Calculated properties

| Formula | Symmetry | Case | Method | Near-Fermi-level density of states (DOS, window half-width ≈ 0.4 eV) [states/eV per atom] | Strain energy [meV per atom] | Uniaxial stress (+ tensile, − compressive) [GPa] |
|---|---|---|---|---|---|---|
| Pt2Zr2Se7Te | P3m1 | +0.5% uniaxial strain along [1-100] | HSE06+D3(BJ) | 0.154 | 0.211 | 0.610 |